Simulation summary

crystal	space group	case	method	result
Co4NiSi10	R-3m	+0.8% biaxial strain in the (10-10) plane	PET-OMAD-S (machine-learned potential)	strain-induced change in total energy 1.476 meV atom⁻¹; mean in-plane stress σ∥ (positive = tensile) 2.412 GPa
Zr2Ni2ZnGe	Amm2	-1% uniaxial deformation along [010]	MACE-MPA-0 (machine-learned potential)	strain-induced change in total energy 0.873 meV atom⁻¹; axial stress under uniaxial loading (tensile positive) -1.819 GPa
LaBiAl2O6	I-42m	under uniaxial strain of -1.5% in the [001] direction, other dimensions fixed	DFT (r2SCAN)	strain-induced change in total energy 2.936 meV atom⁻¹; axial stress under uniaxial loading (tensile positive) -5.441 GPa
PbBr2	Cmce	+2% biaxial strain in the (001) plane	r2SCAN+rVV10	strain-induced change in total energy 2.410 meV atom⁻¹; mean in-plane stress σ∥ (positive = tensile) 0.551 GPa
Au3In2	P-3m1	+1.2% equibiaxial strain in (0001)	PET-MAD-S 1.6 (machine-learned potential)	strain-induced change in total energy 2.237 meV atom⁻¹; mean in-plane stress σ∥ (positive = tensile) 1.421 GPa
rhombohedral WS2	-	+2% uniaxial deformation along [0001]	MACE-MPA-0+D3(BJ) (machine-learned potential)	strain-induced change in total energy 0.926 meV atom⁻¹; axial stress under uniaxial loading (tensile positive) 0.819 GPa
cubic WO3	-	biaxially strained by +1% in the (001) plane, cell otherwise fixed	DFT (PBEsol)	strain-induced change in total energy 5.562 meV atom⁻¹; mean in-plane stress σ∥ (positive = tensile) 6.503 GPa
Sn	Fm-3m	-1.2% uniaxial deformation along [111]	GFN1-xTB (tight binding)	strain-induced change in total energy 2.607 meV atom⁻¹; axial stress under uniaxial loading (tensile positive) -3.341 GPa
SnSi2O6	C222	+1.6% equibiaxial strain in (001)	MACE-MPA-0 (machine-learned potential)	strain-induced change in total energy 2.435 meV atom⁻¹; mean in-plane stress σ∥ (positive = tensile) 1.499 GPa
YScN2	P4/mmm	+1.6% uniaxial strain along [110]	rSCAN	strain-induced change in total energy 3.091 meV atom⁻¹; axial stress under uniaxial loading (tensile positive) 4.798 GPa
Fe7W	Im-3m	sheared by +0.75% between the [110] and [001] axes	MACE-MPA-0 (machine-learned potential)	strain-induced change in total energy 0.263 meV atom⁻¹; stress in shear 0.920 GPa
HgZn2SeTe2	P3m1	+4.5% equibiaxial strain in (10-10)	DFT (PBEsol)	strain-induced change in total energy 27.42 meV atom⁻¹; mean in-plane stress σ∥ (positive = tensile) 3.401 GPa